{"formula": "Sr2AgO2Br", "sg": "R-3m", "case": "(11-20) surface, 8.0 Å slab", "xc": "WC", "calculated electronic band gap [eV]": 2.35}
{"formula": "Ni4AlGe", "sg": "Pmc2_1", "case": "neutral Al-on-Ge antisite, supercell size: 24 atoms", "xc": "r2SCAN meta-GGA", "mean radial shift ⟨Δr⟩ of the defect's first neighbours (negative if inward) [Å]": 0.010, "largest host-atom relaxation distance [Å]": 0.050}
{"formula": "Fe2CoGe", "sg": "F-43m", "case": "Pd substituting for Co, 1 in 8", "xc": "vdW-DF2", "substitution energy E_sub [eV]": 0.30}
{"formula": "Mg4Sc4CoPd15Ga8", "sg": "Imm2", "xc": "r2SCAN meta-GGA", "average DOS within approximately ±0.4 eV of the Fermi level [states/eV per atom]": 0.434, "spin polarization ratio near the Fermi energy [%]": -2.83, "largest atomic spin magnetic moment [μ_B]": 1.684}
{"formula": "Mg4TeSeS10", "sg": "P-1", "xc": "PET-OMat-S (machine-learned potential)", "G_VRH [GPa]": 20.47, "aggregate Young's modulus Y (VRH) [GPa]": 52.17, "highest Γ-point phonon frequency of the simulation cell [cm⁻¹]": 511.4, "Hill-averaged Poisson ratio": 0.274, "longitudinal sound velocity vl (polycrystalline) [km s⁻¹]": 4.724, "isotropic aggregate VS [km s⁻¹]": 2.636}
{"formula": "Zr3Fe2Cu", "sg": "P4/mmm", "case": "(110) surface, 4.4 Å slab", "xc": "r2SCAN meta-GGA", "work function φ [eV]": 3.76}
{"formula": "Mg5Zn", "sg": "P4/mmm", "case": "neutral H interstitial, 54-atom cell, Zn-rich", "xc": "SCAN+rVV10", "remark": "doubtful: it includes the strain energy of another functional's geometry", "defect formation enthalpy ΔHf [eV]": 0.02}
{"formula": "Ca3Al2Ge4", "sg": "C2/m", "case": "(010) surface, 6.1 Å slab", "xc": "GGA-PBEsol", "γ_surf [J/m^2]": 0.99}